1. monoclinic hafnium dioxide, Sr at the Hf position, overall spin moment 1 μB when the defect charge is -1, 0 μB when it is -2: HISS (remark: one charge is never the lowest (negative U); the host also self-traps holes; from an extrapolated curve; such barriers missed their lab check, and real ones can be far lower) classical barrier for hole capture at charge state -2 (configuration-coordinate diagram) 0.00 eV